DFT results

* near-interface oxygen vacancy in the Al2O3/In-terminated InP(001) stack, 5.8 Å into the amorphous Al2O3 from interface 2, the lower cation-terminated (001) face of InP against Al2O3, at a site bonded to 3 Al: HISS (remark: one site in one model; a nearby site is lower; a lower state of another sort isn't counted; not converged with the cell's size; a lower structure may be missing; the same calculation in HSE06 missed its lab check) transition level above valence band of InP (+2/+1) 1.34 eV
* near-interface oxygen vacancy in the HfO2/In-terminated InP(001) stack, 0.3 Å into the amorphous HfO2 from interface 1, the upper cation-terminated (001) face of InP against HfO2, at a site bonded to 1 Hf + 2 In: HSE06 (remark: one site in one model; a metastable level; includes a wider rearrangement of the stack; this method missed its lab check) transition level above valence band of InP (+1/0) 0.85 eV, transition level below conduction band of InP (+1/0) 0.47 eV, transition level above valence band of amorphous HfO2 (+1/0) 2.61 eV, transition level below conduction band of amorphous HfO2 (+1/0) 2.94 eV